First-principles data

optB88-vdW//rev-vdW-DF2 predicts that the surface reaction CH3OH* → CH3* + OH* on Ru(0001) precovered with 1.3 (Cp)/nm² (periodic surface cell of 1.59 square nanometres) (remark: the same calculation in rev-vdW-DF2 missed its lab check on clean surfaces' barriers; a structure isn't fully relaxed; a lower path, on which other bonds change too, may exist; the clean surface's cell may differ in width) has a ΔE_a,app (covered − clean), with gas-phase reference states of -0.13 eV.
rev-vdW-DF2 gives the reaction MoH2Cp2* → MoH2(Cp)* + (Cp)* on Mo(110) precovered with 11.4 O per nm² (1.75 nm² cell) (remark: this method missed its lab check on clean surfaces' barriers; the layer has a lower arrangement that the search missed; the barrier may be far too high, as the path may not begin at the reactant's lowest pose; the saddle has no imaginary mode on a rigid slab; the layer rearranges into a higher form than its reference, and a lower one may exist; the clean surface was searched harder than the layer) a ΔE_a,app (covered − clean), with gas-phase reference states of 2.78 eV.
r2SCAN+rVV10//rev-vdW-DF2 gives the bond-breaking step CH3OH* → CH3* + OH* on Rh(211) with a pre-adsorbed (EtCp) layer of 1.7 nm⁻² (periodic surface cell of 1.78 square nanometres) (remark: the same calculation in rev-vdW-DF2 missed its lab check on clean surfaces' barriers; a lower path, on which other bonds change too, may exist; the slab's lower magnetic state isn't used; the clean surface's cell may differ in width) a ΔE_a,app (covered − clean), with gas-phase reference states of 0.26 eV.